DFT results

Within r2SCAN meta-GGA, N1 O1 Sc1 Zn1 (space group P3m1, No. 156) is found to have a magnetization M of 0.0 μ_B/atom. Within r2SCAN meta-GGA, the Li-Y-Rh compound LiYRh₄ (space group F4̄3m, No. 216) (remark: the magnetic order is undecided) is found to have a magnetization M of 0.1 μ_B/atom. MgSc₂S₄ (magnesium scandium sulfide) (space group C2/m, No. 12) was studied in r2SCAN+rVV10, where its magnetization M equals 0.0 μ_B/atom. the Ca-Mg-Cd compound CaMgCd₂ (space group Fm3̄m, No. 225) was studied in r2SCAN meta-GGA, where its magnetization M equals 0.0 μ_B/atom. Within r2SCAN meta-GGA, the Sc-Ni-Ga compound Sc₂NiGa (space group Fm3̄m, No. 225) is found to have a magnetization M of 0.0 μ_B/atom. the Li-Ta-Ru compound LiTaRu₂ (space group Fm3̄m, No. 225) was studied in r2SCAN meta-GGA, where its magnetization M equals 0.0 μ_B/atom. Within r2SCAN meta-GGA, Y3In5 (space group Cmcm) is found to have a magnetization M of 0.0 μ_B/atom. Within r2SCAN meta-GGA, the Ti-Mo compound Ti₂Mo (space group P3̄m1, No. 164) is found to have a magnetization M of 0.0 μ_B/atom.